hydroxylated bixbyite-type In₂O₃(111), 3.4 bridging OH/nm², etch step *In + *OH + HF(g) → *In-F + H2O(g) (HF turning OH into H2O), in-plane cell area of 1.78 nm²; r²SCAN+rVV10; zero-point correction to the adsorption energy before reaction 0.04 eV; zero-point correction to the reaction energy (from the separated reactants to the separated products) 0.02 eV
(100) LiF, ligand transfer F* + CH3COCl → Cl* + CH3COF, which hands Cl to a top Li atom (originally bonded to 5 F), cell area 1.18 nm²; r²SCAN+rVV10; zero-point correction to the adsorption energy before reaction 0.02 eV; zero-point correction to the reaction energy (from the separated reactants to the separated products) 0.02 eV
fluorinated α-Al₂O₃ (0001) surface with an F coverage of 10.2 nm⁻², ligand transfer F* + HBr → Br* + HF, which hands Br to a top Al atom (originally bonded to 2 O and 2 F), cell area 1.37 nm²; r²SCAN+rVV10 (remark: the starting site has a lower form); zero-point correction to the adsorption energy before reaction 0.05 eV; zero-point correction to the reaction energy (from the separated reactants to the separated products) 0.05 eV
adsorbate-free GaAs(001) with the c(4×4)α structure, reaction Ga(C2H5)3(g) → Ga(C2H5)2* + C2H5* (dissociative adsorption; Ga(C2H5)2 goes to the As atom and C2H5 to the Ga atom) at the two atoms of one dimer (bare Ga and bare As), central dimer of the block, 1.28 nm² surface cell; r²SCAN+rVV10; zero-point correction to the adsorption energy before reaction 0.03 eV; zero-point correction to the reaction energy (from the separated reactants to the product) 0.04 eV
hydroxylated m-ZrO₂(1̄11) with 2.3 terminal OH, 2.3 bridging OH and 2.3 H₂O per nm², reaction O-H* + TiCl4 → O-TiCl3* + HCl (first ligand exchange), simulation cell of area 1.33 nm²; r²SCAN+rVV10 (remark: includes a rearrangement of the surface; other bonds change too); zero-point correction to the adsorption energy before reaction 0.04 eV
pristine TiN(100) surface, reaction CCTBA → CO* + C11H10Co2O5* (dissociative adsorption), surface supercell of 1.16 nm²; r²SCAN+rVV10 (remark: a bond of the adsorbed molecule has already changed); zero-point correction to the adsorption energy before reaction -0.04 eV
bare a-HfO₂ slab, etch step COF2(g) → COF (on 1 Hf and 1 O) + F (on 2 Hf), with the surface's O-Hf formed, and Hf-O and O-Hf parted (COF2 breaking its C-F bond), cell area 1.19 nm²; r²SCAN+rVV10 (remark: one patch of a glass that a learned potential made); zero-point correction to the adsorption energy before reaction 0.05 eV; zero-point correction to the reaction energy (from the separated reactants to the product) 0.05 eV
clean InN (112̄0) facet, reaction GaCl3(g) → GaCl2* + Cl* (dissociative adsorption; GaCl2 goes to the In atom and Cl to the N atom) at two bonded surface atoms (bare In and bare N), surface supercell of 1.40 nm²; r²SCAN+rVV10; zero-point correction to the adsorption energy before reaction 0.04 eV